DFT results

We ran r2SCAN+rVV10 on the reaction HfI4 → HfI3* + I* at a full inhibitor layer of butylphosphonic acid (bound by BuPO3H2 → PC4H10O3* + ½ H2; 5.7 per nm²), less one molecule per cell, on clean Ru(0001) (1.57 nm² cell) (remark: not checked against measurements; from a constrained structure, not a true saddle; includes a rearrangement of the surface; the inhibitors move aside, over an unknown barrier; the reference layer relaxed to a lower form; the top may be a constrained point on the way into the layer) and found that its apparent barrier (transition state vs. separated reactants) is 1.55 eV and its shift of the transition-state energy by the inhibitor, inhibited less uninhibited surface, each at its best site is 7.12 eV.
When a single Os atom adsorbed on a suspended 2H-MoTe₂ monolayer is calculated with r2SCAN+rVV10, the favored charge state with the Fermi energy at the gap centre is 0.00 e.